DFT results

| compound | symmetry | functional | result |
|---|---|---|---|
| Sc2SbP | P63/mmc | r²SCAN | Bader partial charge averaged over Sc sites 1.64 e; Bader partial charge averaged over Sb sites -1.45 e; Bader partial charge averaged over P sites -1.83 e |
| InV4GeN2 | P-6m2, #187 | r²SCAN | net magnetization 0.05 μB per atom |
| CuSnF6 | P-1 | r²SCAN | largest local spin moment inside an integration sphere 0.80 μB |
| Co2ScSiB | I4mm, #107 | r²SCAN | compression modulus 190 GPa |
| samarium disilicate (Sm2Si2O7) | P21/c, #14 | r²SCAN | 44 component of the elastic stiffness tensor in Voigt notation 50.3 GPa; 55 component of the elastic stiffness tensor in Voigt notation 45.9 GPa; 66 component of the elastic stiffness tensor in Voigt notation 34.4 GPa; 15 component of the elastic stiffness tensor in Voigt notation 9.1 GPa; 25 component of the elastic stiffness tensor in Voigt notation 14.7 GPa; 35 component of the elastic stiffness tensor in Voigt notation 24.9 GPa |
| PuBaCsO4 | I4mm, #107 | r2SCAN+U | absolute value of the spin moment μS at the Pu site (SOC included) 2.55 μB |
| sodium tetraiodoaluminate (NaAlI4) | Pnma, #62 | r2SCAN+rVV10 | K/μ 2.02; speed of sound (longitudinal) 2.14 km/s; shear wave velocity 1.17 km/s; vm 1.30 km/s; Debye temperature (ΘD) 114 K; κ_min 0.21 W m⁻¹ K⁻¹ |
| ZnCa | Pnma, #62 | r²SCAN | plasma energy ħω_p 4.55 eV; rms band velocity at the Fermi level 5.69 ×10⁵ m/s; product of resistivity and mean free path 14.1 ×10⁻¹⁶ Ω m²; min. plasma freq. 3.42 eV; largest intraband plasma frequency 5.72 eV; product of resistivity and electron mean free path along the most favourable axis 9.35 ×10⁻¹⁶ Ω m² |
| Co3Cu3Te2O12 | I213, #199 | HSE | maximum absolute local magnetic moment on Co (atomic-sphere integration) 2.61 μB; maximum absolute local magnetic moment on Cu (atomic-sphere integration) 0.76 μB |
| ScCu3Ba2O6 | P4/mmm, #123 | r2SCAN shifted to the HSE06 gap | n⊥c (λ = 589 nm) 2.47; RI at 589 nm (along c) 2.02 |
| In2ZrMg | Cmmm, #65 | r²SCAN | wavelength of the reflectance dip 660 nm; reflectance at the dip 52 % |
| In3PdRh2 | P-3m1, #164 | r²SCAN | average QTAIM atomic volume of Rh 18.4 Å^3; average QTAIM atomic volume of Pd 17.8 Å^3; average QTAIM atomic volume of In 15.4 Å^3 |
| Sb7O5F11 | C2, #5 | r²SCAN | mean atomic volume 16.0 Å³ per atom |
| Ga2Pd2Y | I4/mmm, #139 | r²SCAN | n(Ga 4p) per atom summed over filled states 2.2; barycentre of the filled part of the Ga 4p band referenced to the Fermi energy -3.39 eV |
| NiPd4Au2 | Cmmm | r²SCAN | average QTAIM atomic volume of Ni 10.5 Å^3; average QTAIM atomic volume of Pd 15.2 Å^3; average QTAIM atomic volume of Au 18.0 Å^3 |
| C11H9FN2O5 | P-1 | r2SCAN + SOC | VB spin splitting 0.00 meV; spin-splitting parameter α of the valence band 0.00 eV Å; energy separation of the spin-split conduction bands 0.00 meV; conduction band spin splitting parameter αc 0.00 eV Å |